* Hf$_{2}$BiSb$_{3}$ [Fmm2, #42]: LAK (remark: doubtful: it includes the strain energy of another functional's geometry) E$_{form}$ -0.18 eV per atom